{"formula": "monoclinic MnScN2", "sg": "P2_1/c", "xc": "r²SCAN", "formation energy from the elements [eV atom⁻¹]": -1.36}
{"formula": "monoclinic ScAlZrSe5", "sg": "P2_1/m", "xc": "r2SCAN+rVV10", "formation energy from the elements [eV atom⁻¹]": -1.51}
{"formula": "monoclinic MgAlH5", "sg": "P2_1/c", "xc": "r²SCAN", "formation energy from the elements [eV atom⁻¹]": -0.14}
{"formula": "monoclinic Sr2PbTiO6", "sg": "P2_1/c", "xc": "r²SCAN", "formation energy from the elements [eV atom⁻¹]": -2.66}
{"formula": "tetragonal Ga4Ge3", "sg": "P-4m2", "xc": "r²SCAN", "formation energy from the elements [eV atom⁻¹]": 0.08}
{"formula": "rhombohedral TiCoNi2Sb4", "sg": "R-3m", "xc": "r2SCAN+rVV10", "formation energy from the elements [eV atom⁻¹]": -0.33}
{"formula": "AuSb4P5", "sg": "P1", "xc": "r2SCAN+rVV10", "formation energy from the elements [eV atom⁻¹]": 0.03}
{"formula": "trigonal Bi2ZrO6", "sg": "P312", "xc": "r²SCAN", "formation energy from the elements [eV atom⁻¹]": -1.87}
{"formula": "trigonal Ag2AlSn3Ge3", "sg": "P-3m1", "xc": "r²SCAN", "formation energy from the elements [eV atom⁻¹]": 0.04}
{"formula": "monoclinic BaTe2O7", "sg": "P2/c", "xc": "r²SCAN", "formation energy from the elements [eV atom⁻¹]": -1.58}
{"formula": "trigonal Mg5CrAs4", "sg": "P-3m1", "xc": "r2SCAN+rVV10", "formation energy from the elements [eV atom⁻¹]": -0.64}
{"formula": "rhombohedral Fe2CrVO6", "sg": "R3", "xc": "r2SCAN+U", "formation energy from the elements [eV atom⁻¹]": -2.07}
{"formula": "trigonal CuSnP", "sg": "P3m1", "xc": "r2SCAN+rVV10", "formation energy from the elements [eV atom⁻¹]": -0.04}
{"formula": "triclinic Zr2GeO2", "sg": "P-1", "xc": "r²SCAN", "formation energy from the elements [eV atom⁻¹]": -2.52}
{"formula": "tetragonal MnPt2AsF3", "sg": "P4/nmm", "xc": "r2SCAN+rVV10", "formation energy from the elements [eV atom⁻¹]": -1.45}
{"formula": "V6O11", "sg": "P-1", "xc": "r2SCAN+U", "formation energy from the elements [eV atom⁻¹]": -2.49, "measured": "formation enthalpy = -4096.8 kJ/mol (298 K)"}
{"formula": "orthorhombic Ag3SnF8", "sg": "C222", "xc": "r²SCAN", "formation energy from the elements [eV atom⁻¹]": -1.82}
{"formula": "Na2CoSn5", "sg": "C2", "xc": "GGA-PBEsol", "formation energy from the elements [eV atom⁻¹]": -0.03}
{"formula": "4H-germanium", "xc": "r²SCAN", "formation energy from the elements [eV atom⁻¹]": 0.01}
{"formula": "monoclinic Mo2SiO6", "sg": "C2/m", "xc": "r²SCAN", "formation energy from the elements [eV atom⁻¹]": -2.25}
{"formula": "Li8Ti5Mn3Co8Ge8", "sg": "I-43m", "xc": "r²SCAN", "formation energy from the elements [eV atom⁻¹]": -0.37}
{"formula": "orthorhombic HfTiF7", "sg": "Amm2", "xc": "r2SCAN+U", "formation energy from the elements [eV atom⁻¹]": -3.85}
{"formula": "orthorhombic V2O5 (divanadium pentoxide)", "sg": "Pnma", "xc": "r2SCAN+U+rVV10", "formation energy from the elements [eV atom⁻¹]": -2.24, "measured": "V2O5 (orthorhombic, Pmmn): formation enthalpy = -1551 kJ/mol (298 K)"}
{"formula": "orthorhombic MoOCl2 (molybdenum oxide dichloride)", "sg": "Immm", "xc": "r2SCAN+rVV10", "formation energy from the elements [eV atom⁻¹]": -1.54, "measured": "MoOCl2 (C2/m): formation enthalpy = -126 kcal/mol, or -1.37 eV/atom (298 K)"}